PET-MAD-S 1.6 (machine-learned potential) run on HfPd9Ga2 (space group P4/mmm) (remark: without LO-TO splitting) finished: highest-frequency Γ mode without LO–TO splitting = 212 cm-1
DFT (PBEsol) run on Ca-Ni-Pd-Al compound CaNi2Pd2Al6 (space group Amm2) finished: density of states within about 0.4 eV of the Fermi energy = 0.391 states/eV per atom
optB88-vdW run on HfSSe (space group P6_3mc), at the lattice parameters of ReSSe finished: density of states within about 0.2 eV of the Fermi energy = 0.813 states/eV per atom
HSE06 hybrid DFT run on Cs4CrSiBr12 (space group R-3m) (remark: doubtful: it includes the strain energy of another functional's geometry) finished: formation energy from the elements = -1.34 eV atom⁻¹
DFT-LDA run on KMgPO4 (space group P21/c) finished: effective mass of electrons = 0.51 m_e
DFT (PBEsol) run on NiVGe (space group I4/mmm) finished: mean atomic volume = 13.0 Å^3/atom
HSE06+BSE run on C4H5BrN2O (space group P-1), under an applied pressure of 4 GPa finished: exciton binding energy (lowest direct state) = 0.830 eV, index of refraction n at a wavelength of 589 nm accounting for electron-hole attraction = 1.991
DFT (PBEsol) run on VAu3 (space group Pm-3m), spins up-up-down-down finished: calculated E_gap = 0.00 eV
DFT-LDA run on Cr-Pt compound CrPt (space group P4/mmm) finished: density of states within about 0.4 eV of the Fermi energy = 1.012 states/eV per atom, highest spin magnetic moment among all atomic sites = 1.587 μB, E_MAE (easy axis > 0) = 0.065 meV/atom, E_MCA/V (easy axis positive) = 0.778 MJ/m³, orbital moment of the most magnetic element = 0.014 μB; vs observed: CrPt (CuAuI type, P4/mmm): ordered moment 2.24 μB (for Cr, 300 K, atomically ordered)
HSE06 hybrid DFT run on SrIr2P2 (strontium iridium phosphide) (space group I4/mmm), [110] axis strained by +3%, remaining dimensions unchanged finished: calculated E_gap = 0.00 eV
DD-RSH-CAM run on CuAlSiTe4 (space group I-4) finished: calculated E_gap = 1.80 eV
MS1 run on CsCuF6 (cesium copper fluoride) (space group R-3) finished: mean atomic volume = 17.3 Å^3/atom